oxygen on a monolayer of Ir on Os on Ir(111) at +0.8% strain was studied in r2SCAN (VASP, free layers: 2, k points: 12, layers: 4, spin orbit: True), where its E_ads(O) at 1/4 ML equals -1.55 eV and its ν_⊥(O) at 1/4 ML equals 493 cm⁻¹.

Within BEEF-vdW (VASP, free layers: 2, k points: 12, layers: 4, spin orbit: False), oxygen adsorbed on Hf(0001) is found to have an E_ads(O) at 1/4 ML of -5.99 eV and a ν_⊥(O) at 1/4 ML of 431 cm⁻¹.

Within RPA (VASP, free layers: 2, k points: 12, layers: 4), the O/Ir(111) system at an applied strain of -1.4% is found to have an E_ads(O) at 1/4 ML of -1.52 eV.

the O/Zr(0001) system at an applied strain of -1.3% was studied in the mean of r2SCAN and BEEF-vdW, where its E_ads(O) at 1/4 ML equals -5.96 eV, its E_ads(O) from 1/4 to 1/2 ML equals -5.79 eV, its oxygen adsorption energy for the coverage step from 1/2 to 1 ML equals -5.13 eV and its energy to exchange the top two layers with adsorbed oxygen equals 0.00 eV atom⁻¹.